Computed values

reduced-density amorphous InGaZnO₄ (ρ = 5.53 g cm⁻³), Zn atom (neighbours O at 1.85, 1.90 and 1.93 Å; nearest metal Ga at 3.01 Å; 2.41 Å from the defect) at an O vacancy holding one H (charge 0; as H on metal; the missing O was bonded to 2 In and 1 Zn; nearest metals In at 1.9 Å, In at 2.3 Å, Zn at 2.4 Å, In at 3.2 Å and Zn at 3.3 Å)
functional: LAK on r2SCAN geometries
remark: not checked against measurements; a learned potential made the glass; the isotropic part lacks core polarization; this form is never the stable one in HSE06
a_iso(⁶⁷Zn): -1.8 MHz
principal value of A(⁶⁷Zn) with the smallest magnitude: 0.9 MHz
⁶⁷Zn hyperfine principal value (intermediate in magnitude): -2.6 MHz
⁶⁷Zn hyperfine principal value (largest in magnitude): -3.6 MHz

amorphous gallium zinc oxide with an atomic Ga:Zn ratio of 1:5, Zn atom (neighbours O at 1.95, 1.95 and 1.98 Å; nearest metal Zn at 2.65 Å; 1.37 Å from the defect) with the most spin in its sphere at an O vacancy (charge +1; the missing O was bonded to 1 Ga and 3 Zn; nearest metals Zn at 1.4 Å, Zn at 2.1 Å, Zn at 2.2 Å, Ga at 2.3 Å and Zn at 3.4 Å)
functional: r²SCAN
remark: not checked against measurements; a learned potential made the glass; the isotropic part lacks core polarization; this form is never the stable one in HSE06
a_iso(⁶⁷Zn): 304 MHz
principal value of A(⁶⁷Zn) with the smallest magnitude: 290 MHz
⁶⁷Zn hyperfine principal value (intermediate in magnitude): 294 MHz
⁶⁷Zn hyperfine principal value (largest in magnitude): 327 MHz